DFT results

r2SCAN+SOC run on Ag4Co (Ibam) (remark: doubtful: the run may have ended in a false, metastable or unconverged electronic or spin state) finished: near-Fermi-level density of states (DOS, window half-width ≈ 0.2 eV) = 0.637 states/eV per atom, largest local magnetic moment (spin contribution) = 1.847 μ_B, maximum magnitude of the site-projected orbital moment = 0.092 μ_B
GGA-PBEsol run on Mg5Zn3 (Cmmm) finished: near-Fermi-level density of states (DOS, window half-width ≈ 0.2 eV) = 0.340 states/eV per atom
r²SCAN run on In4Cd3 (R-3m) (remark: doubtful) finished: near-Fermi-level density of states (DOS, window half-width ≈ 0.2 eV) = 0.429 states/eV per atom
LDA run on LaCoAs (I41md), on the lattice of LaPtAs finished: near-Fermi-level density of states (DOS, window half-width ≈ 0.2 eV) = 1.057 states/eV per atom, degree of spin polarisation around E_F = -32.55 %, largest local magnetic moment (spin contribution) = 0.532 μ_B
GGA-PBEsol run on MgGeAs2 (P-4m2) finished: near-Fermi-level density of states (DOS, window half-width ≈ 0.2 eV) = 0.177 states/eV per atom, average band velocity magnitude at E_F = 2.912 10⁵ m/s, Hill shear modulus = 19.76 GPa, polycrystalline Young's modulus (Hill) = 53.04 GPa, elastic modulus C11 = 87.80 GPa, elastic modulus C12 = 31.73 GPa
r2SCAN-L run on Ta2Cr3Cu (R-3m) finished: near-Fermi-level density of states (DOS, window half-width ≈ 0.2 eV) = 0.978 states/eV per atom
LDA run on HfTiV2Si4 (Pmmm) finished: near-Fermi-level density of states (DOS, window half-width ≈ 0.2 eV) = 0.680 states/eV per atom
r2SCAN+rVV10 run on SnVS2Se2 (P-6m2) finished: near-Fermi-level density of states (DOS, window half-width ≈ 0.2 eV) = 0.437 states/eV per atom, degree of spin polarisation around E_F = 28.03 %, largest local magnetic moment (spin contribution) = 1.550 μ_B